DFT results

Compound & Symmetry & System & Theory & Remark & Result \\
\hline
GeSiO₄ & P2₁/c & (001) surface, 4.7 Å thick film & SCAN & doubtful: it includes the strain energy of another functional's geometry & specific surface energy 1.88 J/m^2 \\
fluorite-type CoSi2 & Fm-3m & - & LDA & - & D(E) averaged from about 0.2 eV below to about 0.2 eV above E_F 0.336 states/eV per atom; ⟨v_F⟩ 7.658 10⁵ m/s \\
Hg₂Mg₅ZnS₄Se₄ & P1 & - & PBE & - & formation energy per atom -0.95 eV per atom \\
GaAlNAs & P3m1 & neutral antisite Ga on the Al sublattice (Ga_Al), cell size N_atoms = 36 & r²SCAN & - & average outward displacement of the defect's nearest neighbors 0.014 Å; greatest distance moved by any host atom 0.028 Å \\